{"compound": "single substitutional Ti impurity in the surface plane of Rh(110)", "method": "rev-vdW-DF2", "remark": "this method missed its lab check on pure metals", "substitution energy (Ti taken from solid Ti, Rh returned to solid Rh) [eV]": -2.47, "segregation energy (from the like site 5.2 Å deep, negative if this site is favored) [eV]": 0.02}
{"compound": "Br in place of one Mo atom 1.5 Å below the Si-terminated Mo3Si(110) surface", "system": "Br relaxes off the site", "method": "r²SCAN+rVV10 on rescaled rev-vdW-DF2 geometries", "remark": "the same calculation in rev-vdW-DF2 missed its lab check on pure metals; metastable, as the impurity lies lower away from the site", "substitution energy (Br taken from gaseous HBr minus ½ H2, Mo returned to solid Mo) [eV]": 2.11, "segregation energy (from the like site 4.1 Å deep, negative if this site is favored) [eV]": -2.99}
{"compound": "Br substituting for one Si atom at a depth of 2.3 Å in Mo/Si-terminated tetragonal MoSi2(110)", "method": "RPBE on rescaled rev-vdW-DF2 geometries", "remark": "the same calculation in rev-vdW-DF2 missed its lab check on pure metals", "substitution energy (Br taken from gaseous HBr minus ½ H2, Si returned to solid Si) [eV]": 4.41, "segregation energy (from the like site 4.5 Å deep, negative if this site is favored) [eV]": -0.26}
{"compound": "Sb in place of one Zr atom 4.3 Å below the Si-terminated ZrSi2(021) surface", "system": "axes c < a < b", "method": "r²SCAN+rVV10 on rescaled rev-vdW-DF2 geometries", "remark": "the same calculation in rev-vdW-DF2 missed its lab check on pure metals", "substitution energy (Sb taken from gaseous SbH3 minus 3/2 H2, Zr returned to solid Zr) [eV]": 4.16}
{"compound": "Cu_Si in NbSi2(10-12) (Si termination, depth 4.1 Å)", "method": "BEEF-vdW on rescaled rev-vdW-DF2 geometries", "remark": "the same calculation in rev-vdW-DF2 missed its lab check on pure metals", "substitution energy (Cu taken from solid Cu, Si returned to solid Si) [eV]": 1.55}
{"compound": "Pt in place of one Ti atom 1.0 Å below the Si-terminated C49-TiSi2(021) surface", "system": "axes a < c < b", "method": "RPBE on rescaled rev-vdW-DF2 geometries", "remark": "the same calculation in rev-vdW-DF2 missed its lab check on pure metals; the real surface would probably be partly covered by its own adatoms", "substitution energy (Pt taken from solid Pt, Ti returned to solid Ti) [eV]": 0.65, "segregation energy (from the like site 4.5 Å deep, negative if this site is favored) [eV]": -1.59}
{"compound": "substitutional P at the Si site 1.6 Å below the Ni/Si-terminated NiSi(010) surface", "system": "lattice constants ordered b < a < c", "method": "RPBE on rescaled rev-vdW-DF2 geometries", "remark": "the same calculation in rev-vdW-DF2 missed its lab check on pure metals", "substitution energy (P taken from gaseous PH3 minus 3/2 H2, Si returned to solid Si) [eV]": 0.19, "segregation energy (from the like site 5.0 Å deep, negative if this site is favored) [eV]": -0.11}
{"compound": "one Cl atom filling a single Ti vacancy 4.0 Å beneath the Al-terminated (110) facet of Al3Ti", "system": "optimized geometry has Cl off its nominal site", "method": "r²SCAN+rVV10 on rescaled rev-vdW-DF2 geometries", "remark": "the same calculation in rev-vdW-DF2 missed its lab check on pure metals", "substitution energy (Cl taken from gaseous HCl minus ½ H2, Ti returned to solid Ti) [eV]": 3.49}
{"compound": "I-doped Ir(100) (one substitutional dopant, site 3.8 Å below the surface)", "method": "RPBE on rescaled rev-vdW-DF2 geometries", "remark": "the same calculation in rev-vdW-DF2 missed its lab check on pure metals; the real surface reconstructs, unlike this one", "substitution energy (I taken from gaseous HI minus ½ H2, Ir returned to solid Ir) [eV]": 5.00}
{"compound": "B in place of one Ti atom 4.2 Å below the TiN(100) surface", "system": "optimized geometry has B off its nominal site", "method": "rev-vdW-DF2", "remark": "this method missed its lab check on pure metals; run without spin, though it may be magnetic", "substitution energy (B taken from gaseous BH3 minus 3/2 H2, Ti returned to solid Ti) [eV]": 3.14}
{"compound": "Zn at an Ta site in a-Ta36Si14N50", "system": "site-averaged", "method": "r2SCAN", "remark": "not checked against measurements; a learned potential made the glass; only 1 site gave a value", "substitution energy (against bulk Zn and bulk Ta) [eV]": 1.48}
{"compound": "P in place of one Ir atom 3.5 Å below the Si-terminated IrSi(011) surface", "system": "axes b < a < c", "method": "rev-vdW-DF2", "remark": "this method missed its lab check on pure metals; a whole plane shifted sideways, so it may depend on the slab's size", "substitution energy (P taken from gaseous PH3 minus 3/2 H2, Ir returned to solid Ir) [eV]": 1.45}
{"compound": "substitutional Ga at the Co site 2.1 Å below the Al/Co-terminated CoAl(110) surface", "method": "RPBE on rescaled rev-vdW-DF2 geometries", "remark": "the same calculation in rev-vdW-DF2 missed its lab check on pure metals; run without spin, though it may be magnetic; metastable, as a structure with a displaced host atom lies lower", "substitution energy (Ga taken from gaseous GaH3 minus 3/2 H2, Co returned to ferromagnetic solid Co) [eV]": 0.08, "segregation energy (from the like site 4.1 Å deep, negative if this site is favored) [eV]": -0.77}
{"compound": "one Pd atom filling a single Ru vacancy 4.3 Å beneath the Al-terminated (100) facet of RuAl", "method": "RPBE on rescaled rev-vdW-DF2 geometries", "remark": "the same calculation in rev-vdW-DF2 missed its lab check on pure metals", "substitution energy (Pd taken from solid Pd, Ru returned to solid Ru) [eV]": -0.91}
{"compound": "RuSi(110) (CsCl prototype, Ru/Si termination) with Sb on one Si site 4.2 Å deep", "method": "rev-vdW-DF2", "remark": "this method missed its lab check on pure metals", "substitution energy (Sb taken from gaseous SbH3 minus 3/2 H2, Si returned to solid Si) [eV]": 1.02}
{"compound": "N_Si in PtSi(011) (Si termination, depth 1.9 Å)", "system": "b < a < c setting, N relaxes off-site", "method": "rev-vdW-DF2", "remark": "this method missed its lab check on pure metals; metastable, as a structure with a displaced host atom lies lower", "substitution energy (N taken from gaseous NH3 minus 3/2 H2, Si returned to solid Si) [eV]": 3.41}
{"compound": "B in place of one N atom 4.8 Å below the N-terminated ε-TaN(10-11) surface", "method": "RPBE on rescaled rev-vdW-DF2 geometries", "remark": "the same calculation in rev-vdW-DF2 missed its lab check on pure metals", "substitution energy (B taken from gaseous BH3 minus 3/2 H2, N returned to gaseous NH3 minus 3/2 H2) [eV]": 0.55}
{"compound": "Cu on Ru's site in amorphous Ru37Ta37N26", "system": "mean over sites", "method": "RPBE on r²SCAN geometries", "remark": "not checked against measurements; a learned potential made the glass; only 2 sites gave a value", "substitution energy (against bulk Cu and bulk Ru) [eV]": 0.65}
{"compound": "one S atom filling a single Ta vacancy 4.0 Å beneath the Al-terminated (110) facet of Al3Ta", "system": "optimized geometry has S off its nominal site", "method": "rev-vdW-DF2", "remark": "this method missed its lab check on pure metals", "substitution energy (S taken from gaseous H2S minus H2, Ta returned to solid Ta) [eV]": 1.19}
{"compound": "Ge in place of one Cu atom 1.2 Å below the Cu(110) surface", "method": "rev-vdW-DF2", "remark": "this method missed its lab check on pure metals", "substitution energy (Ge taken from solid Ge, Cu returned to solid Cu) [eV]": -0.19, "segregation energy (from the like site 3.7 Å deep, negative if this site is favored) [eV]": -0.25}
{"compound": "Br in place of one Mo atom 0.7 Å below the stepped Mo(321) surface", "system": "Br relaxes off the site", "method": "rev-vdW-DF2", "remark": "this method missed its lab check on pure metals", "substitution energy (Br taken from gaseous HBr minus ½ H2, Mo returned to solid Mo) [eV]": -1.09, "segregation energy (from the like site 4.0 Å deep, negative if this site is favored) [eV]": -4.56}
{"compound": "substitutional As at the Rh site 4.3 Å below the Al/Rh-terminated RhAl(110) surface", "method": "rev-vdW-DF2", "remark": "this method missed its lab check on pure metals", "substitution energy (As taken from gaseous AsH3 minus 3/2 H2, Rh returned to solid Rh) [eV]": 3.01}
{"compound": "C in place of one Al atom 2.5 Å below the Al/Sc-terminated Al3Sc(111) surface", "system": "C relaxes off the site", "method": "BEEF-vdW on rescaled rev-vdW-DF2 geometries", "remark": "the same calculation in rev-vdW-DF2 missed its lab check on pure metals", "substitution energy (C taken from gaseous CH4 minus 2 H2, Al returned to solid Al) [eV]": 3.28, "segregation energy (from the like site 4.9 Å deep, negative if this site is favored) [eV]": -0.21}
{"compound": "Ta in place of one Al atom in the top plane of the Al/Ir-terminated IrAl(110) surface", "method": "BEEF-vdW on rescaled rev-vdW-DF2 geometries", "remark": "the same calculation in rev-vdW-DF2 missed its lab check on pure metals", "substitution energy (Ta taken from solid Ta, Al returned to solid Al) [eV]": 0.83, "segregation energy (from the like site 4.4 Å deep, negative if this site is favored) [eV]": -0.49}